DFT (PBEsol) predicts that the (110) surface of tetragonal Hf5NbFe4 [P4/mmm] (thickness t = 8.8 Å) has a computed energy gap of 0.00 eV. DFT (PBEsol) gives the (001) surface of monoclinic CoGeO3 (thickness t = 7.4 Å) a maximum spin magnetic moment on a single atom of 2.479 Bohr magnetons. DFT-LDA predicts that the (010) surface of orthorhombic ordered CdS0.6Se0.2Te0.2 [Imm2] (thickness t = 4.3 Å) has a computed energy gap of 1.51 eV. DFT (PBEsol) predicts that a (0001) film of Pt2In3 (t ≈ 11 Å, outermost In atoms replaced with Sn) has a mean nearest-neighbour (NN) spacing of 2.763 Å, an out-of-plane distance between the outermost atoms of 9.520 Å and a dNN between a substituted site and the rest of the film of 2.833 Å.